[r²SCAN] Co2ZnB [C2/m]: net magnetic moment μ = 0.00 μB per atom
[r²SCAN] V₅RhPd₄ [No. 123]: net magnetic moment μ = 0.00 μB per atom
[r2SCAN+U] Sr₂NpMoO₆ [No. 14]: net magnetic moment μ = 0.50 μB per atom
[r2SCAN+U] Mn₁₅SnO₂₄ [No. 148]: net magnetic moment μ = 1.52 μB per atom